We ran r2SCAN+rVV10 on LuZnHfN₃ (P6₃mc, No. 186) and found that its D_calc is 10.31 g cm⁻³ and its atomization energy per atom is 6.11 eV/atom.
When BeB₂O₄ (I4̄2d, No. 122) is calculated with DFT-r2SCAN, the D_calc is 3.42 g cm⁻³ and the atomization energy per atom is 6.52 eV/atom.
When HfNbCN (P4/mmm, No. 123) is calculated with DFT-r2SCAN, the D_calc is 10.77 g cm⁻³, the signed distance to the hull of all other phases (positive above) is 48 meV atom⁻¹, the atomization energy per atom is 7.54 eV/atom and the N(EF) is 0.35 per eV per atom.
When MoReTc₂ (P4₂/mmc, No. 131) is calculated with DFT-r2SCAN, the D_calc is 13.33 g cm⁻³, the signed distance to the hull of all other phases (positive above) is 75 meV atom⁻¹, the atomization energy per atom is 6.36 eV/atom and the N(EF) is 0.93 per eV per atom.
When Sr₂AuSb (Fm3̄m, No. 225) is calculated with r2SCAN+rVV10, the D_calc is 6.82 g cm⁻³, the signed distance to the hull of all other phases (positive above) is 16 meV atom⁻¹ and the atomization energy per atom is 3.68 eV/atom.
When ReAlGe (P4/nmm, No. 129) is calculated with DFT-r2SCAN, the D_calc is 11.04 g cm⁻³, the signed distance to the hull of all other phases (positive above) is 32 meV atom⁻¹ and the atomization energy per atom is 5.23 eV/atom.
We ran r2SCAN+rVV10 on Ir₃Sn₂Sb (Cmcm, No. 63) and found that its D_calc is 13.43 g cm⁻³, its signed distance to the hull of all other phases (positive above) is 9 meV atom⁻¹, its atomization energy per atom is 5.63 eV/atom and its N(EF) is 0.39 per eV per atom.
We ran DFT-r2SCAN on Sm₃VO₇ (P2₁/c, No. 14) and found that its D_calc is 6.44 g cm⁻³ and its signed distance to the hull of all other phases (positive above) is 28 meV atom⁻¹.
We ran r2SCAN+rVV10 on TaSb₂ (C2/m, No. 12) and found that its D_calc is 10.46 g cm⁻³, its signed distance to the hull of all other phases (positive above) is -69 meV atom⁻¹, its atomization energy per atom is 4.85 eV/atom and its N(EF) is 0.11 per eV per atom.
We ran DFT-r2SCAN on Pd₂AuZn (P4/mmm, No. 123) and found that its D_calc is 13.10 g cm⁻³, its signed distance to the hull of all other phases (positive above) is -18 meV atom⁻¹, its atomization energy per atom is 3.68 eV/atom and its N(EF) is 0.24 per eV per atom.
When ZnSi₂O₅ (Pnnm, No. 58) is calculated with DFT-r2SCAN, the D_calc is 3.82 g cm⁻³, the signed distance to the hull of all other phases (positive above) is 264 meV atom⁻¹ and the atomization energy per atom is 5.55 eV/atom.
We ran r2SCAN+rVV10 on BiNOF6 (P-1) and found that its D_calc is 4.64 g cm⁻³, its signed distance to the hull of all other phases (positive above) is -37 meV atom⁻¹ and its atomization energy per atom is 3.31 eV/atom.